Computed values

Within RPBE ΔSCF on r2SCAN+rVV10 geometries, a surface Ir atom (bonded to 9 Ir, and to N of the adsorbate; 1.1 Å below the adsorbate-free surface's top heavy atom) beside intact adsorbed HNMe2 on (2×2) phase of fcc-site O on Ir(111) at 1/4 ML coverage (coverage 0.98 per nm²) (remark: its lab check passed, but had no case like this) is found to have an Ir 4f7/2 binding energy (referenced to the Fermi level, calibrated to one measured line) of 60.48 eV and an Ir 4f7/2 CLS relative to the substrate component of -0.33 eV.